Calculated properties

harmonic transition-state theory on optB88-vdW//rev-vdW-DF2 predicts that the reaction SiH3OCH3* → CH3O* + SiH3* on Si-terminated HfSi(210) (axes b < c < a) (remark: the same calculation in rev-vdW-DF2 missed its lab check on barriers) has a log10 k_fwd (s⁻¹) at 200 °C of 10.3, a log10 k_fwd (s⁻¹) at 300 °C of 10.7, a log10 k_fwd (s⁻¹) at 400 °C of 11.0, a log10 of the reverse rate constant in s⁻¹ at 300 °C, per site at unit coverages of 8.2 and a log10 of the reaction probability per gas-surface collision at 300 °C of 0.0.
r2SCAN on an unrelaxed geometry taken from a crystal predicts that gaseous CuGa2(C5H10O2)2(tBu)4 (C5H10O2 has SMILES CC(C)(C[O-])C[O-]) (from the crystal with space group P1̄, 3 formula units per primitive cell, an ordered model of a disordered crystal) has a ΔE(S = 1/2 → S = 3/2) of 421 kJ mol⁻¹.
r2SCAN+rVV10 gives the (101̄0) face of HfS₂ (P3̄m1, trigonal) (1T polytype, sulfur-terminated on both sides, 15.7 Å slab relaxed in a 1×1 cell, cut across a 1.05 Å interplanar gap, for the outermost S atom) (remark: may depend on the slab's thickness) a vertical shift from the bulk lattice site (positive towards the vacuum) of 0.18 Å, a displacement parallel to the surface from the ideal bulk site of 0.16 Å, a net Bader charge of -1.04 e and a minimum S-Hf distance of 2.424 Å.
r2SCAN ΔSCF on r2SCAN+rVV10 geometries predicts that a surface Ti atom (bonded to 5 N, and to Cl of the adsorbate; level with the adsorbate-free surface's top heavy atom; one of 3 alike) beside intact adsorbed InCl3 on bare TiN(100) (coverage 0.86 per nm²) (remark: its lab check passed, but had no case like this; partly dissociated, with a bond stretched by over 18%) has a Ti 2p3/2 binding energy shift relative to the substrate peak of 0.40 eV, an initial-state component of the Ti 2p3/2 binding energy shift with respect to the substrate line of 0.51 eV and a Ti 2p3/2 XPS shift due to final-state effects, measured from the substrate's own peak of -0.11 eV.
PBEsol on r2SCAN geometries predicts that Pd diffusion via vacancies in WSi₂ (I4/mmm, tetragonal) (occupying the Si lattice site, associated with a missing Si atom) (remark: not checked against measurements; activation energies built on it missed their lab check) has an Em in the (001) plane of 0.51 eV, an upper bound on the barrier to 3D long-range migration, Em of 2.32 eV and an energy of the highest solute–vacancy exchange transition state above the lowest-energy solute–vacancy pair of 0.22 eV.
LAK on r2SCAN geometries gives an H atom (of a hydroxyl; nearest O at 0.984 and 1.98 Å; its O has Zn at 1.96 Å (which has 3 O), Zn at 2.13 Å (4 O), Zn at 2.25 Å (4 O)) at an O vacancy holding two H (charge +2; as one H on metal and a hydroxyl; the missing O was bonded to 1 Ga and 2 Zn; nearest metals Ga at 1.7 Å, Zn at 2.1 Å, Zn at 2.1 Å, Zn at 2.9 Å and Zn at 3.8 Å) in amorphous Ga-Zn-O with Ga:Zn = 1:1 (remark: such values missed their lab check, which had only other elements; a learned potential made the glass) a nuclear quadrupole coupling constant C_Q of ²H of 0.242 MHz and an asymmetry ηQ of the quadrupole coupling tensor of 0.02.
HSE06 hybrid DFT predicts that V_O–N complex near the a-La₂O₃/a-SiO₂ interface (a-La₂O₃ side of interface 1, d = 1.8 Å) (remark: one site in one model; a nearby site is lower; a lower state of another sort isn't counted; includes a wider rearrangement of the stack; not checked against measurements) has a detachment energy of nitrogen as a free atom, with the charge state staying at +1 of 4.72 eV.
LAK with a full core hole on r2SCAN geometries predicts that an O atom (neighbours Ga at 2.00 Å (which has 5 O), Zn at 2.01 Å (4 O), In at 2.06 Å (4 O), Zn at 2.06 Å (4 O); 1.72 Å from the defect) at an O vacancy (charge +2; the missing O was bonded to 2 In and 2 Zn; nearest metals Zn at 2.2 Å, In at 2.2 Å, Zn at 2.6 Å, In at 2.6 Å and Ga at 3.3 Å) in a-In–Ga–Zn–O with cation ratio In:Ga:Zn = 5:1:6 (remark: such values missed their lab check; a learned potential made the glass) has an E_onset(with defect) − E_onset(without defect) for the same atom's O K-edge absorption of -0.75 eV and an O K-edge XAS centroid shift vs. the same atom in the defect-free structure of -0.66 eV.